DFT results

Task: estimate the EAM (force field) result for Co4NiAg3 in R-3m.
Answer: elastic stiffness constant C44 42.94 GPa, VRH Poisson's ratio 0.354, longitudinal sound velocity v_l (polycrystalline) 4.804 km/s, v_t (polycrystal) 2.282 km/s and Debye temperature from elastic constants 319.8 K

Task: estimate the TASK result for tetragonal lead titanate (+1.5% [110]/[001] shear strain) (remark: doubtful: the result may have an error that comes from the set-up or the analysis).
Answer: m_e* 1.10 mₑ